We ran rMS-RPBEl on B11 TiAu and found that its density of states within about 0.2 eV of the Fermi level is 0.521 states/eV per atom and its mean Fermi velocity is 4.299 10⁵ m/s. When Be3HgS3Se (space group P3m1) is calculated with BLYP+U, the bulk modulus is 65 GPa. We ran r²SCAN on GaAl2N3 (space group P3m1) and found that its volume is 10.7 Å³ per atom. When MgYAl4 (space group Immm) is calculated with GGA-PBEsol, the lowest optical phonon at the zone centre (negative if imaginary) is 28.35 cm⁻¹, the electron-phonon coupling constant λ is 0.341 and the electrons' mean free path at 300 K is 10.81 nm.